Computed values

* Zr₂CoZn intermetallic in Amm2: r2SCAN states at the Fermi level per eV per atom of its element (Zr 4d) 1.12, states at the Fermi level per eV per atom of its element (Co 3d) 0.56, states at the Fermi level per eV per atom of its element (Zn 3d) 0.030
* yttrium silver carbide Y₂AgC in P2₁/m: r2SCAN states at the Fermi level per eV per atom of its element (Y 4d) 0.67, states at the Fermi level per eV per atom of its element (Ag 4d) 0.037, states at the Fermi level per eV per atom of its element (C 2p) 0.13
* Cr₆FeRh₅ intermetallic in Immm: r2SCAN states at the Fermi level per eV per atom of its element (Cr 3d) 0.83, states at the Fermi level per eV per atom of its element (Fe 3d) 0.59, states at the Fermi level per eV per atom of its element (Rh 4d) 0.67
* cesium sodium plutonium chloride Cs₃NaPu₂Cl₉ in P3̄m1: r²SCAN+U states at the Fermi level per eV per atom of its element (Pu 6d) 0.015, states at the Fermi level per eV per atom of its element (Pu 5f) 2.66, states at the Fermi level per eV per atom of its element (Cl 3p) 0.022
* titanium nickel carbide TiNiC in P6̄2m: r2SCAN states at the Fermi level per eV per atom of its element (Ti 3d) 0.27, states at the Fermi level per eV per atom of its element (Ni 3d) 0.30, states at the Fermi level per eV per atom of its element (C 2p) 0.094
* Ni2AuIn in P4/mmm: r2SCAN states at the Fermi level per eV per atom of its element (Ni 3d) 0.29, states at the Fermi level per eV per atom of its element (Au 5d) 0.046, states at the Fermi level per eV per atom of its element (In 5s) 0.078, states at the Fermi level per eV per atom of its element (In 5p) 0.14
* Pb₂MnSbO₈ in C2/m: r2SCAN states at the Fermi level per eV per atom of its element (Pb 6s) 0.020, states at the Fermi level per eV per atom of its element (Pb 6p) 0.003, states at the Fermi level per eV per atom of its element (Mn 3d) 0.35, states at the Fermi level per eV per atom of its element (Sb 5s) 0.009, states at the Fermi level per eV per atom of its element (Sb 5p) 0.003, states at the Fermi level per eV per atom of its element (O 2p) 0.049
* La₂RhGa₁₀ intermetallic in I4/mmm: r2SCAN states at the Fermi level per eV per atom of its element (La 5d) 0.30, states at the Fermi level per eV per atom of its element (La 4f) 0.12, states at the Fermi level per eV per atom of its element (Rh 4d) 0.22, states at the Fermi level per eV per atom of its element (Ga 4s) 0.047, states at the Fermi level per eV per atom of its element (Ga 4p) 0.21
* Ti₅VRu₆ intermetallic in Immm: r2SCAN states at the Fermi level per eV per atom of its element (Ti 3d) 0.29, states at the Fermi level per eV per atom of its element (V 3d) 0.95, states at the Fermi level per eV per atom of its element (Ru 4d) 0.16
* CrNi₃ intermetallic in I4/mmm: r2SCAN states at the Fermi level per eV per atom of its element (Cr 3d) 0.95, states at the Fermi level per eV per atom of its element (Ni 3d) 0.90
* vanadium iron boride VFeB₄ in P6/mmm: r2SCAN states at the Fermi level per eV per atom of its element (V 3d) 0.35, states at the Fermi level per eV per atom of its element (Fe 3d) 0.34, states at the Fermi level per eV per atom of its element (B 2p) 0.043
* BaGa₂Al₂ intermetallic in I4/mmm: r2SCAN states at the Fermi level per eV per atom of its element (Ba 5d) 0.21, states at the Fermi level per eV per atom of its element (Ga 4s) 0.072, states at the Fermi level per eV per atom of its element (Ga 4p) 0.26, states at the Fermi level per eV per atom of its element (Al 3p) 0.24
* FeRhAu intermetallic in Cmcm: r2SCAN states at the Fermi level per eV per atom of its element (Fe 3d) 0.45, states at the Fermi level per eV per atom of its element (Rh 4d) 0.47, states at the Fermi level per eV per atom of its element (Au 5d) 0.096
* Ta₂Mn₃Ru intermetallic in P6₃/mmc: r2SCAN states at the Fermi level per eV per atom of its element (Ta 5d) 0.85, states at the Fermi level per eV per atom of its element (Mn 3d) 0.58, states at the Fermi level per eV per atom of its element (Ru 4d) 0.54
* barium zinc arsenide BaZn₃As₃ in Pm3̄n: r2SCAN states at the Fermi level per eV per atom of its element (Ba 5d) 0.012, states at the Fermi level per eV per atom of its element (Zn 3d) 0.013, states at the Fermi level per eV per atom of its element (As 4s) 0.008, states at the Fermi level per eV per atom of its element (As 4p) 0.27
* zirconium palladium arsenide ZrPdAs₂ in P4/nmm: r2SCAN states at the Fermi level per eV per atom of its element (Zr 4d) 0.46, states at the Fermi level per eV per atom of its element (Pd 4d) 1.01, states at the Fermi level per eV per atom of its element (As 4s) 0.025, states at the Fermi level per eV per atom of its element (As 4p) 0.36
* Pd3Pb in Pm-3m: r2SCAN states at the Fermi level per eV per atom of its element (Pd 4d) 0.19, states at the Fermi level per eV per atom of its element (Pb 6s) 0.013, states at the Fermi level per eV per atom of its element (Pb 6p) 0.063
* TaTe2 in C2/m: r²SCAN+rVV10 states at the Fermi level per eV per atom of its element (Ta 5d) 0.035, states at the Fermi level per eV per atom of its element (Te 5s) 0.00, states at the Fermi level per eV per atom of its element (Te 5p) 0.009
* platinum aluminum germanide PtAl₄Ge in P4/mmm: r2SCAN states at the Fermi level per eV per atom of its element (Pt 5d) 0.045, states at the Fermi level per eV per atom of its element (Al 3p) 0.13, states at the Fermi level per eV per atom of its element (Ge 4s) 0.038, states at the Fermi level per eV per atom of its element (Ge 4p) 0.21
* SrAu₄Zn₂ intermetallic in I4/mmm: r2SCAN states at the Fermi level per eV per atom of its element (Sr 4d) 0.42, states at the Fermi level per eV per atom of its element (Au 5d) 0.047, states at the Fermi level per eV per atom of its element (Zn 3d) 0.005
* Y₄BiSb₂As in P2/m: r²SCAN+rVV10 states at the Fermi level per eV per atom of its element (Y 4d) 0.13, states at the Fermi level per eV per atom of its element (Bi 6s) 0.00, states at the Fermi level per eV per atom of its element (Bi 6p) 0.085, states at the Fermi level per eV per atom of its element (Sb 5s) 0.00, states at the Fermi level per eV per atom of its element (Sb 5p) 0.086, states at the Fermi level per eV per atom of its element (As 4s) 0.00
* Ba₃Ca₄Au₄ intermetallic in Immm: r2SCAN states at the Fermi level per eV per atom of its element (Ba 5d) 1.21, states at the Fermi level per eV per atom of its element (Ca 3d) 0.48, states at the Fermi level per eV per atom of its element (Au 5d) 0.041
* Zr₁₀MnBi₅ intermetallic in I422: r2SCAN states at the Fermi level per eV per atom of its element (Zr 4d) 0.92, states at the Fermi level per eV per atom of its element (Mn 3d) 0.63, states at the Fermi level per eV per atom of its element (Bi 6s) 0.012, states at the Fermi level per eV per atom of its element (Bi 6p) 0.11
* CaLa4Au5 in P4/mmm: r2SCAN states at the Fermi level per eV per atom of its element (Ca 3d) 0.41, states at the Fermi level per eV per atom of its element (La 5d) 0.97, states at the Fermi level per eV per atom of its element (La 4f) 0.14, states at the Fermi level per eV per atom of its element (Au 5d) 0.090